Computed values

the V-on-Mo substitutional defect in freestanding 1L-MoS₂ (2H, biaxial strain ε = +4%) was studied in HSE (remark: such sites, shapes and spins missed their lab check), where its nearest-neighbour V–S distance in charge state -1 equals 2.37 Å and its Bader charge of V for the defect in charge state -1 equals 1.51 e.